Calculations on the gas-phase dissociation ZnMe(nBu) → Zn(nBu) + CH3 with CCSD(T)//ωB97X-D3(BJ) (remark: not checked against measurements) yield a bond dissociation energy at 0 K of 3.17 eV.

With r2SCAN+rVV10//rev-vdW-DF2, we obtain for CH3I adsorbed on Al-terminated Al3Ti(110) (remark: the same calculation in rev-vdW-DF2 missed its lab check) a binding energy to the surface (negative if bound) of -0.45 eV and a formation energy relative to CH$_{4}$(g), HI(g) and H$_{2}$(g) of 0.28 eV.